DFT results

r2SCAN+rVV10 run on SiSH₂ (space group Cm, #8) (remark: without LO-TO splitting) finished: ω_max(Γ) = 4372 cm⁻¹
MS0 run on Ca₃Zn₃BiSb₂H₃ (space group R3, #146) finished: hole effective mass mh* harmonically averaged over directions = 0.125 m_e, excess enthalpy over a mechanical mixture of P3m1 CaZnSbH and P3m1 CaZnBiH = 0.831 meV/atom
vdW-DF2 run on Ba2LaTaO6 (space group R-3), -1% biaxial strain in the (0001) plane finished: mean atomic volume = 17.1 Å³/atom
optB88-vdW run on TiPt₅P (space group P4/mmm, #123) finished: mean atomic volume = 15.7 Å³/atom
r2SCAN run on BeZnCd4S6 (space group Cm) finished: mean atomic volume = 22.1 Å³/atom
PBEsol run on Be₂Zn₃CdSe₂Te₄ (space group C2, #5) finished: mean atomic volume = 24.9 Å³/atom
r2SCAN run on CoZnSi (space group P21/m) finished: Debye temperature ΘD from the average sound velocity = 471.4 K
HSE03+SOC run on NbRuIrCo (space group Pmmm), +1.6% biaxial strain in the (001) plane, other dimensions held finished: near-Fermi-level density of states (DOS, window half-width ≈ 0.2 eV) = 0.539 states/eV per atom, average Fermi velocity = 5.166 10⁵ m/s, strain energy = 14.42 meV/atom, average in-plane stress (σxx + σyy)/2 (tensile > 0) = 10.14 GPa